- BaTbCuSeS2 (space group Cmcm), (011) surface: r²SCAN surface energy σ 0.56 J/m^2
- monoclinic Be2Co4Al2O11 (space group C2/c), (001) slab, treated as non-magnetic: PBEsol surface energy σ 1.62 J/m^2
- InGa3As4 (space group P-43m), (100) surface: r²SCAN+rVV10 surface energy σ 0.97 J/m^2
- monoclinic Ba2SrAs2 (space group P2_1/c), (001) slab: r²SCAN+rVV10 surface energy σ 0.55 J/m^2
- monoclinic Cs13NaMgGe16 (space group P2_1/c), (100) slab: r²SCAN (remark: perhaps lowered by a distortion) surface energy σ 0.22 J/m^2
- cubic Ir3Sn7 (space group Im-3m), (321) slab: r²SCAN surface energy σ 0.86 J/m^2
- rhombohedral Co3NiSi4 (space group R3), (11-23) slab, treated as non-magnetic: r²SCAN surface energy σ 1.83 J/m^2
- tetragonal Zr8N5 (space group P-4m2), (201) slab: r²SCAN surface energy σ 2.01 J/m^2
- LiYO2 (space group R-3m), (10-17) surface: r²SCAN (remark: perhaps lowered by a distortion) surface energy σ 0.75 J/m^2
- Hg2CdZnS4 (space group Pmm2), (100) surface: r²SCAN surface energy σ 0.45 J/m^2
- hexagonal CoPt2Sn3 (space group P6_3/mmc), (10-11) slab: r²SCAN surface energy σ 1.23 J/m^2
- L21 TiMnCo2, (100) slab: r²SCAN surface energy σ 2.74 J/m^2
- cubic Mg4As2Se (space group Fd-3m), (331) slab: r²SCAN (remark: perhaps lowered by a distortion) surface energy σ 0.79 J/m^2
- rhombohedral YZrCu2As3 (space group R3m), (01-15) slab: r²SCAN surface energy σ 0.65 J/m^2
- hexagonal Zr2Mo3C5 (space group P-6m2), (10-12) slab: LDA surface energy σ 2.99 J/m^2
- cubic Zr3Pt4As4 (space group P-43m), (111) slab: r²SCAN (remark: may be polar) surface energy σ 1.45 J/m^2
- CuReO4 (space group Pnma), (010) surface: r²SCAN+U+rVV10 surface energy σ 0.43 J/m^2
- Sr2IrVO6 (space group I4/m), (211) surface: r²SCAN+U (remark: may be polar) surface energy σ 1.29 J/m^2
- orthorhombic MnW6ReSe16 (space group Amm2), (100) slab: r²SCAN+rVV10 surface energy σ 0.19 J/m^2
- tetragonal NiCu17P9 (space group I-4m2), (211) slab, treated as non-magnetic: r²SCAN surface energy σ 1.01 J/m^2
- Si9O2N6 (space group P21), (10-3) surface: r²SCAN surface energy σ 1.80 J/m^2
- tetragonal BaCu2O2 (space group I4_1/amd), (001) slab: r²SCAN+rVV10 surface energy σ 0.95 J/m^2
- monoclinic ScTi5N4 (space group C2/m), (310) slab: r²SCAN surface energy σ 1.69 J/m^2
- Cu13Be3Ge2 (space group P-6m2), (10-10) surface: r²SCAN surface energy σ 1.17 J/m^2